Computed values

We ran DFT (PBEsol) on In3Hg6Nb2Ta (No. 65) and found that its electronic density of states near the Fermi level (within about 0.4 eV) is 0.584 states/eV per atom. When PtCo3Ru2V2 (No. 69) is calculated with DFT (PBEsol), the electronic density of states near the Fermi level (within about 0.4 eV) is 0.950 states/eV per atom, the Hill-averaged shear modulus GH is 167.3 GPa, the Young's modulus E in the Hill approximation is 420.5 GPa, the maximum zone-centre phonon frequency ω_max of the modelled cell is 296.0 1/cm, the mixing enthalpy with respect to P4/mmm VRuPt2 and P4/mmm VRuCo2 is 10.67 meV per atom and the polycrystalline Poisson's ratio ν (Hill average) is 0.257. When SnAu3Sb2 (No. 69) is calculated with r2SCAN meta-GGA, the electronic density of states near the Fermi level (within about 0.4 eV) is 0.444 states/eV per atom. When Co2Al2GaSi (Imma) is calculated with DFT-LDA, the electronic density of states near the Fermi level (within about 0.4 eV) is 0.510 states/eV per atom and the largest local magnetic moment (spin contribution) is 0.000 μ_B. We ran HSEsol on NbIn6SbTe4 (No. 12) and found that its electronic density of states near the Fermi level (within about 0.4 eV) is 0.297 states/eV per atom. When Pt3NiSi8 (No. 221) is calculated with vdW-DF2, the electronic density of states near the Fermi level (within about 0.4 eV) is 0.367 states/eV per atom. We ran r2SCAN meta-GGA on FePtCa2N (No. 123) and found that its electronic density of states near the Fermi level (within about 0.4 eV) is 0.319 states/eV per atom, its degree of spin polarisation around EF is -64.25 %, its maximum zone-centre phonon frequency ω_max of the modelled cell is 743.9 1/cm and its largest local magnetic moment (spin contribution) is 2.830 μ_B. When HfTaSi (P4/nmm) is calculated with r2SCAN meta-GGA, the electronic density of states near the Fermi level (within about 0.4 eV) is 0.390 states/eV per atom. We ran HSE06 hybrid DFT on PdIn7Au4 (No. 215) and found that its electronic density of states near the Fermi level (within about 0.4 eV) is 0.355 states/eV per atom and its maximum zone-centre phonon frequency ω_max of the modelled cell is 155.6 1/cm. When GaFe3Si2 (No. 191) is calculated with DFT-LDA, the electronic density of states near the Fermi level (within about 0.4 eV) is 0.612 states/eV per atom and the largest local magnetic moment (spin contribution) is 1.442 μ_B. We ran r²SCAN+rVV10 on Au8NiMnSc2 (No. 139) and found that its electronic density of states near the Fermi level (within about 0.4 eV) is 0.453 states/eV per atom, its degree of spin polarisation around EF is -21.44 % and its largest local magnetic moment (spin contribution) is 4.289 μ_B. When Ir6FeNb (No. 187) is calculated with HSE06 hybrid DFT (remark: not the ground state), the electronic density of states near the Fermi level (within about 0.4 eV) is 0.416 states/eV per atom, the degree of spin polarisation around EF is 13.02 %, the Hill-averaged shear modulus GH is 180.2 GPa, the Young's modulus E in the Hill approximation is 458.2 GPa, the maximum zone-centre phonon frequency ω_max of the modelled cell is 216.6 1/cm and the largest local magnetic moment (spin contribution) is 3.663 μ_B. When MoGeO2 (No. 12) is calculated with LDA+U (remark: doubtful), the electronic density of states near the Fermi level (within about 0.4 eV) is 0.414 states/eV per atom. We ran rev-vdW-DF2 on WTe3Se8 (No. 166) (pressure: 4 GPa) and found that its electronic density of states near the Fermi level (within about 0.4 eV) is 0.413 states/eV per atom. We ran DFT (PBEsol) on BiPbK2Sb (No. 46) and found that its electronic density of states near the Fermi level (within about 0.4 eV) is 0.517 states/eV per atom, its maximum zone-centre phonon frequency ω_max of the modelled cell is 145.1 1/cm and its mixing enthalpy with respect to Ibam K2PbSb2 and Ibam K2PbBi2 is 0.975 meV per atom. When CoFeTe2 (No. 164) is calculated with rev-vdW-DF2, the electronic density of states near the Fermi level (within about 0.4 eV) is 1.063 states/eV per atom. When Ti2Nb2SeS (Imma) is calculated with BEEF-vdW, the electronic density of states near the Fermi level (within about 0.4 eV) is 0.668 states/eV per atom. When PbRh4Sr4Si3 (No. 107) is calculated with r²SCAN+SOC, the electronic density of states near the Fermi level (within about 0.4 eV) is 0.512 states/eV per atom. When Pt3Si2 (Cmcm) is calculated with LAK, the electronic density of states near the Fermi level (within about 0.4 eV) is 0.306 states/eV per atom. We ran DFT (PBEsol) on PtBaGe3 (No. 42) and found that its electronic density of states near the Fermi level (within about 0.4 eV) is 0.328 states/eV per atom. When ZnMnLa2N (No. 123) is calculated with AM05, the electronic density of states near the Fermi level (within about 0.4 eV) is 0.728 states/eV per atom and the largest local magnetic moment (spin contribution) is 2.537 μ_B. We ran DFT (PBEsol) on AuAg3Ca4P4 (No. 44) and found that its electronic density of states near the Fermi level (within about 0.4 eV) is 0.191 states/eV per atom, its maximum zone-centre phonon frequency ω_max of the modelled cell is 319.9 1/cm and its mixing enthalpy with respect to P63/mmc CaAuP and P63/mmc CaAgP is 2.386 meV per atom. We ran r2SCAN meta-GGA on ordered Mg2Zn1.5Hg0.5La (No. 38) and found that its electronic density of states near the Fermi level (within about 0.4 eV) is 0.714 states/eV per atom and its maximum zone-centre phonon frequency ω_max of the modelled cell is 264.5 1/cm. We ran HSEsol on GaPt5 (No. 2) and found that its electronic density of states near the Fermi level (within about 0.4 eV) is 0.622 states/eV per atom.